Within DFT (r2SCAN), interstitial H near the interface of SiO2 on GaN(1-100) (0.1 Å into the amorphous SiO2 from interface 1, bonded to 1 N at charge +1, bonded to 1 N at charge -1) (remark: one site in one model; the H stays a proton, with its electrons on the stack's own atoms; its depth differs with its charge; the same calculation in HSE06 missed its lab check) is found to have a thermodynamic charge transition level ε(+1/0) referenced to the GaN valence band maximum of 2.28 eV.

Within HISS, substitutional Zn on the Ga site near the interface of Si3N4 on the polar faces of GaN (3.5 Å from the Si3N4/Ga-face GaN(0001) interface (interface 1), on the GaN side) (remark: one site in one model; the same calculation in HSE06 missed its lab check) is found to have a thermodynamic charge transition level ε(0/-1) referenced to the GaN valence band maximum of 0.98 eV.

an N vacancy near the interface of pseudomorphic Al0.5Ga0.5N on GaN(0001) (4.2 Å into the GaN from interface 1, the Ga face, (0001), of GaN against Al0.5Ga0.5N, at a site bonded to 4 Ga) was studied in HISS (remark: one site in one model; the same calculation in HSE06 missed its lab check), where its thermodynamic charge transition level ε(+3/+1) referenced to the GaN valence band maximum equals 0.90 eV, its thermodynamic charge transition level ε(+1/0) referenced to the GaN valence band maximum equals 3.62 eV and its thermodynamic charge transition level ε(0/-1) referenced to the GaN valence band maximum equals 3.67 eV.

an N vacancy with added 2 H near the interface of pseudomorphic Al0.25Ga0.75N on GaN(0001) (1.6 Å from the Al0.25Ga0.75N/Ga-face GaN(0001) interface (interface 1), on the GaN side) was studied in hybrid DFT (HSE06) (remark: one site in one model; one charge is only metastable; its depth differs with its charge; this method missed its lab check), where its thermodynamic charge transition level ε(+2/+1) referenced to the GaN valence band maximum equals -0.17 eV.

Within TASK, O on N's site with added H near the interface of Al2O3 on GaN(0001) (4.1 Å from the Al2O3/Ga-face GaN(0001) interface (interface 1), on the GaN side) (remark: one site in one model; one charge is only metastable; the passivant doesn't stay bonded at the defect; its depth differs with its charge; the same calculation in HSE06 missed its lab check) is found to have a thermodynamic charge transition level ε(+2/+1) referenced to the GaN valence band maximum of 3.62 eV.

a Ga vacancy near the HfO2/GaN(0001) interface (3.5-Å depth in GaN relative to interface 1, (0001) (Ga-polar) GaN face adjoining HfO2, bonded to 4 N atoms) was studied in HISS (remark: one site in one model; the defect moves or rebonds away from this site; includes a wider rearrangement of the stack; the same calculation in HSE06 missed its lab check), where its thermodynamic charge transition level ε(+3/+2) referenced to the GaN valence band maximum equals 1.61 eV and its thermodynamic charge transition level ε(+2/-2) referenced to the GaN valence band maximum equals 1.98 eV.